Simulation summary

Crystal, Case, Theory, Remark, Thermodynamic threshold energy at 0 K [eV]
gas-phase dissociative ionization e⁻ + BCl2(NMe3) → BCl(NMe3) + Cl⁺ + 2 e⁻, -, r2SCAN-D4//ωB97X-D3(BJ), not checked against measurements, 17.71
dissociative electron attachment to gas-phase SiF2Cl yielding SiF2⁻ + Cl, -, r2SCAN-D4//ωB97X-D3(BJ), not checked against measurements, 2.49
gas-phase electron-impact dissociative ionization Si(NH2) + e⁻ → NH2⁺ + Si + 2e⁻, -, r2SCAN-D4//ωB97X-D3(BJ), not checked against measurements, 15.38
the gas-phase dissociative electron attachment e⁻ + ZnEt(OEt) → Zn(OEt) + C2H5⁻, -, PBE0-D3(BJ)//ωB97X-D3(BJ), not checked against measurements, 3.22
the gas-phase dissociative electron attachment e⁻ + InH2(NH2) → InH2⁻ + NH2, -, CCSD(T)//ωB97X-D3(BJ), not checked against measurements, 1.91
gas-phase ion-pair formation e⁻ + Nb(NtBu)(NEt2)2 → Nb(NEt2)2⁺ (rearranged) + NtBu⁻ + e⁻, -, PBE0-D3(BJ)//ωB97X-D3(BJ), not checked against measurements, 10.41
electron-impact fragmentation of NCO gas into the anion CN⁻ and the atomic cation O⁺, parent molecule: the neutral radical of the isocyanato ligand, r2SCAN-D4//ωB97X-D3(BJ), not checked against measurements, 16.12
the gas-phase dissociative electron attachment e⁻ + Ru(Me-amd)2(CO) → Ru(Me-amd)(CO)⁻ + Me-amd, "Me-amd: N,N'-dimethylacetamidinato", PBE0-D3(BJ)//ωB97X-D3(BJ), not checked against measurements, 2.57
dissociative electron attachment to gas-phase InOF yielding InF⁻ + O, -, ωB97M-V//ωB97X-D3(BJ), not checked against measurements, 1.70
gas-phase dissociative electron attachment e⁻ + ZrCpF3 → ZrCpF2 + F⁻, -, r2SCAN-D4//ωB97X-D3(BJ), not checked against measurements, 3.17
gas-phase ion-pair formation e⁻ + AlMe2(SH) → AlMe(SH)⁺ + CH3⁻ + e⁻, -, PBE0-D3(BJ)//ωB97X-D3(BJ), not checked against measurements, 10.20
the gas-phase dissociative ionization e⁻ + TaO(OMe)2 → TaO(OMe) + OCH3⁺ (rearranged) + 2 e⁻, -, r2SCAN-D4//ωB97X-D3(BJ), not checked against measurements, 12.43
LaH(NH2)⁺ formation from gas-phase LaH2(NH2) (e⁻ + LaH2(NH2) → LaH(NH2)⁺ + H + 2e⁻), -, ωB97M-V//ωB97X-D3(BJ), not checked against measurements, 8.14
dissociative electron attachment to gas-phase BClBr2 yielding Cl⁻ and BBr2, -, ωB97M-V//ωB97X-D3(BJ), not checked against measurements, 1.54
the gas-phase dissociative electron attachment e⁻ + HfH3(SH) → HfH2(SH)⁻ (rearranged) + H, -, PBE0-D3(BJ)//ωB97X-D3(BJ), not checked against measurements, -0.07
the gas-phase ion-pair formation e⁻ + LaOBr → LaO⁺ + Br⁻ + e⁻, -, ωB97M-V//ωB97X-D3(BJ), not checked against measurements, 6.21
dissociative electron attachment to gas-phase HCOCl yielding CHCl⁻ + O, -, B2GP-PLYP-D3(BJ)//ωB97X-D3(BJ), not checked against measurements, 6.51
"dissociative electron ionisation of an isolated Rh(CO)(N2) molecule into Rh(CO)⁺, neutral N2 and 2 outgoing electrons", -, CCSD(T)//ωB97X-D3(BJ), not checked against measurements; some of this molecule's thresholds have a large triples correction, 8.70
gas-phase dissociative ionization e⁻ + SiPh(OMe)2 → SiPh(OMe)⁺ + OCH3 + 2 e⁻, -, PBE0-D3(BJ)//ωB97X-D3(BJ), not checked against measurements, 10.71
the gas-phase dissociative ionization e⁻ + TaCl4(NEt2) → TaCl4 + NEt2⁺ (rearranged) + 2 e⁻, -, PBE0-D3(BJ)//ωB97X-D3(BJ), not checked against measurements, 8.39
gas-phase dissociative electron attachment e⁻ + Ru(allyl)(CO) → Ru(CO) + allyl⁻, -, ωB97M-V//ωB97X-D3(BJ), not checked against measurements, 2.36
SnH⁺ formation from gas-phase SnHI (e⁻ + SnHI → SnH⁺ + I + 2e⁻), -, ωB97M-V//ωB97X-D3(BJ), not checked against measurements, 9.85
gas-phase ion-pair formation e⁻ + CF3C≡CH → CF3CC⁺ (rearranged) + H⁻ + e⁻, "parent molecule: 3,3,3-trifluoropropyne", CCSD(T)//ωB97X-D3(BJ), not checked against measurements, 15.17
gas-phase dissociative electron attachment e⁻ + Ir(allyl)(CO)3 → Ir(CO)3⁻ + allyl, -, B2GP-PLYP-D3(BJ)//ωB97X-D3(BJ), not checked against measurements, 0.28